Calculated properties

r²SCAN predicts that F6HfSn in C2/m, No. 12 has a mean Bader basin volume V_Bader of Hf of 9.8 Å^3, a mean Bader basin volume V_Bader of Sn of 20.7 Å^3 and a mean Bader basin volume V_Bader of F of 17.9 Å^3. r²SCAN predicts that PTa2Zr in Cmcm, No. 63 has a reflectance at 450 nm of 49 %, a reflectance at 550 nm of 50 %, a reflectance at 633 nm of 54 % and a reflectance at 650 nm of 54 %. r²SCAN predicts that TiZn4Zr in F-43m, No. 216 has an elastic shear modulus of 73.2 GPa, a Young's modulus (Y) of 181 GPa, a Poisson's ratio ν of 0.24, a mass per unit volume of 7.07 g cm⁻³, an inverse volume compressibility of 116 GPa and a universal anisotropy factor AU of 0.01. r2SCAN+rVV10 gives PdIn6Sb2 in P-62m a mean Bader basin volume V_Bader of Pd of 21.6 Å^3, a mean Bader basin volume V_Bader of In of 23.5 Å^3 and a mean Bader basin volume V_Bader of Sb of 31.3 Å^3. r²SCAN gives Al2Pd8Te in C2/m, No. 12 an elastic stiffness constant C44 of 58.4 GPa, an elastic stiffness constant C55 of 30.2 GPa, an elastic stiffness constant C66 of 59.7 GPa, an elastic stiffness constant C15 of -13.9 GPa, an elastic stiffness constant C25 of 0.6 GPa and an elastic stiffness constant C35 of -0.3 GPa. r2SCAN+rVV10 predicts that AsBrZn2 in I-42d, No. 122 has a mh (∥ ab) of 0.71 mₑ and a c-axis hole effective mass of 0.95 mₑ. r²SCAN predicts that ScAl3 in P63/mmc has a Sc 3d orbital occupancy per atom of 2.2, a Sc 3d-band center vs. EF (occupied states) of -2.08 eV, an Al 3p orbital occupancy per atom of 2.2 and an Al 3p-band center vs. EF (occupied states) of -3.69 eV. r²SCAN gives Ag2In7La3 in R-3m, No. 166 a volume per atom of 25.5 Å^3/atom. r2SCAN+U predicts that LaMnO4 in P2_1/c, No. 14 has a bulk modulus B0 of 105 GPa. r²SCAN predicts that Pd2PtAu9 in P4/mmm has an absorption cross section per unit volume of a small sphere in water from 400 to 700 nm of 19 μm²/μm³ and an absorption cross section per unit volume of a small sphere in water from 700 to 1350 nm of 5.5 μm²/μm³. r²SCAN predicts that LaY3Pd2 in Pmc21 has a shortest Y–Pd bond length of 2.80 Å and a shortest La–Pd bond length of 2.82 Å. r²SCAN gives Co2La4Rh in I-42d, No. 122 an E_f of -0.14 eV per atom. r²SCAN gives Ga9La3Ru2 in Immm, No. 71 an imaginary part of the interband dielectric function at 3 eV of 16 and an imaginary part of the interband dielectric function at 5 eV of 11. r²SCAN predicts that CrNb5Ru4 in P4/mmm, No. 123 has a L* (CIELAB colour) of 82, a CIELAB red-green coordinate a* of 2, a b* (CIELAB color) of 2 and a C* of 2. r2SCAN+rVV10 gives C12H12CdN10O2 in P2_1/c, No. 14 an average electron effective mass of 5.70 mₑ. r2SCAN+rVV10 predicts that ILaTl in P-3m1, No. 164 has a calculated smallest direct gap including spin–orbit coupling (SOC) of 0.62 eV.